Ca2HgI4 (R-3m)
functional: vdW-DF2
single-crystal elastic constant C33: 12.88 GPa
single-crystal elastic constant C44: 3.94 GPa
VRH Poisson's ratio: 0.265

WRu<sub>3</sub>Ge<sub>4</sub> (R3, No. 146)
functional: HSE06
single-crystal elastic constant C33: 400.6 GPa
single-crystal elastic constant C44: 67.42 GPa
VRH Poisson's ratio: 0.312
longitudinal wave speed c<sub>L</sub> in a polycrystal: 5.365 km s⁻¹
polycrystalline transverse sound velocity: 2.807 km s⁻¹
θ<sub>D</sub>^el: 384.3 K

Y<sub>2</sub>CuZnP<sub>2</sub>O<sub>2</sub> (P-4m2, No. 115)
functional: PBEsol
single-crystal elastic constant C33: 103.8 GPa
single-crystal elastic constant C44: 35.23 GPa
VRH Poisson's ratio: 0.292
longitudinal wave speed c<sub>L</sub> in a polycrystal: 5.267 km s⁻¹
polycrystalline transverse sound velocity: 2.854 km s⁻¹
θ<sub>D</sub>^el: 381.5 K

TiCuAl<sub>2</sub> (R3m, No. 160)
functional: PBEsol
single-crystal elastic constant C33: 263.2 GPa
single-crystal elastic constant C44: 53.00 GPa
direction-averaged Drude plasma frequency: 3.702 eV
Drude plasma frequency for light polarized in the basal plane: 4.367 eV
c-axis Drude plasma frequency: 1.722 eV
direction-averaged resistivity scaling figure of merit (ρ<sub>0λ</sub>): 18.18 10⁻¹⁶ Ω m²

SrRuRhSi<sub>2</sub> (I-4m2, No. 119)
functional: PBEsol
single-crystal elastic constant C33: 116.8 GPa
single-crystal elastic constant C44: 74.48 GPa
direction-averaged Drude plasma frequency: 3.986 eV
Drude plasma frequency for light polarized in the basal plane: 3.466 eV
c-axis Drude plasma frequency: 4.861 eV
direction-averaged resistivity scaling figure of merit (ρ<sub>0λ</sub>): 16.14 10⁻¹⁶ Ω m²

BaTiAs<sub>2</sub> (P6<sub>3</sub>/mmc, No. 194)
functional: HSE06
single-crystal elastic constant C33: 132.3 GPa
single-crystal elastic constant C44: 53.08 GPa
VRH Poisson's ratio: 0.260
longitudinal wave speed c<sub>L</sub> in a polycrystal: 4.564 km s⁻¹
polycrystalline transverse sound velocity: 2.598 km s⁻¹
θ<sub>D</sub>^el: 296.5 K

Zr4InAl (P-6m2)
functional: PBEsol
single-crystal elastic constant C33: 207.1 GPa
single-crystal elastic constant C44: 52.50 GPa
direction-averaged Drude plasma frequency: 3.604 eV
Drude plasma frequency for light polarized in the basal plane: 2.979 eV
c-axis Drude plasma frequency: 4.606 eV
direction-averaged resistivity scaling figure of merit (ρ<sub>0λ</sub>): 12.42 10⁻¹⁶ Ω m²

SrCaNCl (P6<sub>3</sub>mc, No. 186)
functional: PBEsol
single-crystal elastic constant C33: 109.8 GPa
single-crystal elastic constant C44: 28.87 GPa
VRH Poisson's ratio: 0.251
longitudinal wave speed c<sub>L</sub> in a polycrystal: 5.373 km s⁻¹
polycrystalline transverse sound velocity: 3.098 km s⁻¹
θ<sub>D</sub>^el: 374.8 K

Ca3Mg2Cu2P4 (P-3m1)
functional: PBEsol
single-crystal elastic constant C33: 101.7 GPa
single-crystal elastic constant C44: 48.10 GPa
VRH Poisson's ratio: 0.214
longitudinal wave speed c<sub>L</sub> in a polycrystal: 6.440 km s⁻¹
polycrystalline transverse sound velocity: 3.885 km s⁻¹
θ<sub>D</sub>^el: 477.8 K

yttrium platinum borocarbide (YPt<sub>2</sub>B<sub>2</sub>C) (I4/mmm, No. 139)
functional: PBEsol
single-crystal elastic constant C33: 385.8 GPa
single-crystal elastic constant C44: 62.40 GPa
direction-averaged Drude plasma frequency: 5.183 eV
Drude plasma frequency for light polarized in the basal plane: 4.959 eV
c-axis Drude plasma frequency: 5.603 eV
direction-averaged resistivity scaling figure of merit (ρ<sub>0λ</sub>): 11.51 10⁻¹⁶ Ω m²

CaScTiPt<sub>2</sub> (I-4m2, No. 119)
functional: PBEsol
single-crystal elastic constant C33: 153.3 GPa
single-crystal elastic constant C44: 29.08 GPa
direction-averaged Drude plasma frequency: 2.835 eV
Drude plasma frequency for light polarized in the basal plane: 2.920 eV
c-axis Drude plasma frequency: 2.656 eV
direction-averaged resistivity scaling figure of merit (ρ<sub>0λ</sub>): 16.49 10⁻¹⁶ Ω m²

LiCuInAlTe<sub>4</sub> (I-4, No. 82)
functional: HSE12
single-crystal elastic constant C33: 57.29 GPa
single-crystal elastic constant C44: 23.28 GPa
highest Γ-point phonon frequency of the simulation cell: 353.4 1/cm
ΔE<sub>mix</sub> vs. I-4 Cu<sub>2</sub>InAlTe<sub>4</sub> and I-4 Li<sub>2</sub>InAlTe<sub>4</sub>: 7.751 meV/atom
VRH Poisson's ratio: 0.296
longitudinal wave speed c<sub>L</sub> in a polycrystal: 3.527 km s⁻¹

Zn<sub>3</sub>S<sub>2</sub>Te (I-4m2, No. 119)
functional: LDA
single-crystal elastic constant C33: 108.5 GPa
single-crystal elastic constant C44: 39.89 GPa
VRH Poisson's ratio: 0.343
longitudinal wave speed c<sub>L</sub> in a polycrystal: 4.909 km s⁻¹
polycrystalline transverse sound velocity: 2.403 km s⁻¹
θ<sub>D</sub>^el: 291.1 K

Zr2Si3C5 (I-4m2)
functional: PBEsol
single-crystal elastic constant C33: 307.7 GPa
single-crystal elastic constant C44: 10.66 GPa
VRH Poisson's ratio: 0.399

Hf3TiC2N2 (P4mm)
functional: PBEsol
single-crystal elastic constant C33: 585.5 GPa
single-crystal elastic constant C44: 178.5 GPa
VRH Poisson's ratio: 0.198
longitudinal wave speed c<sub>L</sub> in a polycrystal: 6.745 km s⁻¹
polycrystalline transverse sound velocity: 4.137 km s⁻¹
θ<sub>D</sub>^el: 604.5 K

HfSn3S6Se2 (R-3m)
functional: PBEsol
single-crystal elastic constant C33: 81.93 GPa
single-crystal elastic constant C44: 22.83 GPa
VRH Poisson's ratio: 0.244
longitudinal wave speed c<sub>L</sub> in a polycrystal: 3.708 km s⁻¹
polycrystalline transverse sound velocity: 2.158 km s⁻¹
θ<sub>D</sub>^el: 247.4 K